{"formula": "densified vitreous SiO₂", "case": "reaction Si-O + HCl → Si-Cl + H-O of one molecule with one Si-O bond, at one 1.62 Å bond picked as typical, with the attacked Si bonded to 4 O, and the leaving O to 2 Si at an angle of 139° to the bond", "xc": "r²SCAN+rVV10", "remark": "this method missed its lab check on reaction energies; the glass is a bond-switching model; the attacked bond doesn't fully break", "Gibbs free energy of reaction at 25 °C with each gas at 1 bar [eV]": 2.45, "Gibbs free energy of reaction at 400 °C with each gas at 1 bar [eV]": 3.06, "Gibbs free energy of reaction at 900 °C with each gas at 1 bar [eV]": 3.85}